Calculated properties

| formula | space group | system | theory | remark | result |
|---|---|---|---|---|---|
| orthorhombic In₄As₃Sb | Pmm2 | Pb replacing In (PbIn) (next to 4 As), 1-in-16 replacement | HSE06 | - | calculated gap between filled and empty levels 0.000 eV |
| monoclinic Nb₆Ta₂AsP₇ | Pm | neutral P-site vacancy (VP) (site 1 of 7), 32-atom host supercell | r2SCAN | - | calculated gap between filled and empty levels 0.000 eV |
| Ga6Al2AsSb7 | P3m1 | - | PBEsol | - | calculated gap between filled and empty levels 0.000 eV |
| rhombohedral ScF₃ | R-3c | neutral F self-interstitial (Fᵢ), 32-atom host supercell | DD-RSH-CAM | - | calculated gap between filled and empty levels 8.485 eV; net spin moment of the cell 1 μB; largest spin moment on one atom 0.512 μB |
| orthorhombic Ba2SiO4 | Pnma | Bi substituting for Si, 1 in 4 | DD-RSH-CAM | - | calculated gap between filled and empty levels 3.858 eV; net spin moment of the cell 1 μB; largest spin moment on one atom 0.373 μB |
| rhombohedral PbCaNa₂Cl₆ | R3 | S replacing Cl (SCl) (site 2 of 2), 1-in-18 replacement | DD-r2SCANH | - | calculated gap between filled and empty levels 3.858 eV; net spin moment of the cell 1 μB; largest spin moment on one atom 0.538 μB |
| InGa2AlSb4 | I-4 | neutral Sb-on-Al antisite, 32-atom cell | r2SCAN | - | calculated gap between filled and empty levels 0.000 eV |
| M-type TaLuO₄ | - | Al replacing Ta (AlTa), 1-in-4 replacement | HSE12s | - | calculated gap between filled and empty levels 2.897 eV; net spin moment of the cell 2 μB; largest spin moment on one atom 0.805 μB |
| monoclinic Fe₂P₂O₇ | P2₁/c | neutral interstitial Cu (Cuᵢ), 44-atom host supercell | HSE06 | - | calculated gap between filled and empty levels 1.645 eV; net spin moment of the cell 31 μB; largest spin moment on one atom 3.597 μB |
| monoclinic In₃P₂As | C2 | neutral P-site vacancy (VP) (site 1 of 3), 36-atom host supercell | HSE06 | doubtful: a missing or small moment may come from starting with too little spin, or none | calculated gap between filled and empty levels 0.000 eV |
| trigonal Si₂GeSn | P3m1 | Bi replacing Sn (BiSn) (next to 3 Ge and 1 Si), 1-in-12 replacement | WC | - | calculated gap between filled and empty levels 0.000 eV |
| triclinic VSc₂MgO₆ | P1 | neutral vanadium self-interstitial, 30-atom host supercell | PBEsol | - | calculated gap between filled and empty levels 0.032 eV |
| tetragonal AlLaLi₂O₄ | I-42m | Zn replacing Li (ZnLi), 1-in-8 replacement | HSE06 | - | calculated gap between filled and empty levels 0.000 eV |
| monoclinic Ge₃Si | Pm | C replacing Ge (CGe) (site 3 of 12), 1-in-24 replacement | r2SCAN | - | calculated gap between filled and empty levels 0.000 eV |
| antiperovskite Ca3SnO | Pm-3m | - | r2SCAN+D3(BJ)-ATM | - | calculated gap between filled and empty levels 0.125 eV |
| Ga3BN3P | P3m1 | neutral B-on-P antisite, 32-atom cell | r2SCAN | doubtful: the moment doesn't fit the electron count, so bands are partly filled on this k-mesh | calculated gap between filled and empty levels 0.000 eV |